amorphous ternary oxide containing indium and zinc in a mole ratio of 1 to 5, Zn atom (bonded to 4 O; to 5 O without the defect; 3.75 Å from the defect) at an O vacancy with one H 4.0 Å away (charge -1; as H on metal; the missing O was bonded to 4 Zn; the metals nearest to the vacant site are In at 1.9 Å, Zn at 2.0 Å, Zn at 2.0 Å, Zn at 2.0 Å and In at 3.2 Å) by r2SCAN (remark: not checked against measurements; a learned potential made the glass; it may ionize in a larger cell; metals trap two of the electrons, and in HSE06 such forms are almost never as stable as charge +1; without the cell's charged background, about 0.2 eV higher per unit of positive charge; with the core hole its sign may differ) => initial-state Zn 1s core-level binding energy shift relative to the Zn average in the defect-free film -0.09 eV, initial-state Zn 1s core-level binding energy shift relative to the same atom in the defect-free structure 0.49 eV